DFT results

DFT-r2SCAN run on AlVO3 (#148), (01-12) face finished: ionization energy = 4.27 eV
DFT-r2SCAN run on CuAlSn2As4 (#121), (102) face finished: ionization energy = 4.96 eV
DFT (LDA) run on Li2PrAlO4 (#121), (001) face (remark: 4f levels left out) finished: ionization energy = 4.99 eV
DFT-r2SCAN run on RbAgZrTe2S (#11), (10-1) face finished: ionization energy = 1.91 eV
r²SCAN+rVV10 run on zinc blende LiBr, (110) face finished: ionization energy = 7.46 eV
r²SCAN+rVV10 run on Zn3BeSe4 (#121), (102) face finished: ionization energy = 6.04 eV
r²SCAN+rVV10 run on CuPSe2 (#15), (100) face finished: ionization energy = 5.12 eV
r²SCAN+U run on NiMnAl2O6 (#2), (110) face finished: ionization energy = 6.66 eV